Crystal & Space group & Theory & Net magnetic moment [μB/atom] \\
\hline
alpha-ThC2 & C2/c, no. 15 & r2SCAN & 0.0 \\
K2LiAs & Cmcm, no. 63 & r2SCAN+rVV10 & 0.0 \\
Cs3SbOSe3 & Cmc21, no. 36 & r2SCAN+rVV10 & 0.0 \\
RbLaS2 & R-3m, no. 166 & r2SCAN & 0.0 \\